NaHF2 (Pnnm) was studied in AFQMC, where its cohesive energy E<sub>c</sub> equals 3.683 eV/atom.